First-principles data

atomic I adsorbed on Ru/Si-terminated CsCl-type RuSi(110) precovered with 2.1 tmm per nm², 0.97 nm² cell, tmm: trimethylenemethane / rev-vdW-DF2 / adsorbate net charge from Bader charge analysis -0.30 e / Δφ on adsorption 0.17 eV / largest harmonic frequency of the adsorbed species 108 1/cm
non-polar orthorhombic (Pbcn) HfO2 with La on 6.25% of the cation sites and compensating vacancies on 1.56% of the O sites, clamped to the polar phase's (001) plane at -2% biaxial strain, in its own lowest orientation, one quasi-random Hf30La2O63 cell / HSE06 on r2SCAN+rVV10 geometries (remark: not checked against measurements) / HOMO offset relative to the polar Pca2_1 film, with levels aligned at the anions -0.24 eV / E_CBM − E_CBM(polar Pca21 film), aligned at the anions -0.47 eV
reaction Ru(cymene)(chd)* → Ru(cyclo[C(CH(CH3)2)CHCHC(CH2)CHCH])(chd)* + H* on Ru(0001) precovered with 5.7 CO per nm², 1.59 nm² cell, chd: 1,3-cyclohexadiene, cymene: p-cymene / harmonic transition-state theory on rev-vdW-DF2 (remark: this method missed its lab check on clean surfaces' barriers; any barrier to entering the layer is left out; may be too fast, as any rise to the separated fragments isn't counted) / log10 of the reactive sticking coefficient at 300 °C, neglecting site blocking by the layer 0.0
a shorted capacitor of polar (Pca21) Hf0.5Zr0.5O2 (001) between N-ended TiN(111) electrodes, 8 cation planes thick, ordered alloy, rock-salt TiN strained to fit the film, abrupt single-domain model, polarization counted from cubic fluorite, with 1/2 O removed for each outermost cation at its top interface, polarized toward the top interface / PBEsol on r2SCAN+rVV10 geometries (remark: the same calculation in HSE06 missed its lab check; an electrode reconstructed) / n-type Schottky barrier with polarisation pointing away from the interface 2.22 eV / φBn at the interface where P points from the film into the electrode 2.41 eV / Schottky barrier for holes ΦBp (P away from the contact) 1.85 eV / hole injection barrier at the electrode to which the polarization points 1.66 eV
hafnon (HfSiO4), Fe_Hf center, charge -1, spin 5/2, about D2d symmetry, nucleus: O with 1 Si at 1.62 Å, 1 Fe at 2.07 Å and 1 Hf at 2.23 Å, 2.07 Å from the atom with the most spin, mean of 4 alike / HSE06 / isotropic ¹⁷O HFCC -14.3 MHz / ¹⁷O anisotropic hfi parameter (A∥ − a)/2 -2.24 MHz / atomic spin population (Voronoi partitioning) 0.078 electrons / atomic s spin population ρs (PAW sphere) 0.009 electrons / PAW-sphere p spin population of the atom 0.061 electrons
TiAl (P4/mmm), He trapped at a vacancy of Ti, He next to 4 Ti and 8 Al, including the vacancy's formation, He taken from He gas, removed Ti referred to the pure element / PBEsol on rescaled r2SCAN geometries (remark: not checked against measurements; run without spin, though r2SCAN would give the crystal moments) / solution energy E_sol excluding zero-point energy 3.00 eV / ΔE_sol (with r2SCAN ZPE correction) 3.07 eV
gas-phase dissociation Sc(NMe2)3 → Sc(NMe2)2 + NMe2 / PBE0-D3(BJ)//ωB97X-D3(BJ) (remark: not checked against measurements) / energy required to break the bond at T = 0 K 3.56 eV
gaseous GeBr2, name: dibromogermylene / binary-encounter-Bethe (BEB) theory on G0W0 levels//ωB97X-D3(BJ) (remark: not checked against measurements) / electron energy E_max at peak ionization cross section 57 eV
a-InZnO (In:Zn = 2:1), In atom (bonded to 5 O; to 6 O without the defect; 2.61 Å from the defect) at an O vacancy (charge +2; the missing O was bonded to 3 In and 1 Zn; nearest metals In at 2.3 Å, In at 2.5 Å, In at 2.6 Å, In at 2.8 Å and Zn at 2.9 Å) / HSE06 on r2SCAN geometries (remark: such values missed their lab check, which had only other elements; a learned potential made the glass; includes a lasting rearrangement of the glass) / ¹¹⁵In quadrupolar coupling constant C_Q 201 MHz
amorphous 2:1:3 indium-gallium-zinc oxide, In atom (bonded to 6 O at 2.10 to 2.53 Å), pristine, quenched model 7 / r2SCAN (remark: such values missed their lab check, which had only other elements; a learned potential made the glass) / ¹¹⁵In quadrupolar coupling constant C_Q 166 MHz / electric field gradient asymmetry parameter 0.81
TiC (Fm-3m), Rh on C's site, rich limits set by the pure elements or spontaneous vacancies, ignoring other compounds / optB86b-vdW on r2SCAN geometries (remark: not checked against measurements) / Rh impurity formation energy in the Ti-rich limit, referenced to bulk Rh 4.21 eV / Rh impurity formation energy in the C-rich limit, referenced to bulk Rh 5.07 eV
C2H5 adsorbed on Mo(110) precovered with 1.1 PhMe per nm², in-plane cell area 1.75 nm² / RPBE//rev-vdW-DF2 (remark: the same calculation in rev-vdW-DF2 missed its lab check on clean surfaces; the clean surface's cell may differ in width) / ΔΔE_ads vs. clean surface (positive = weaker binding) 0.14 eV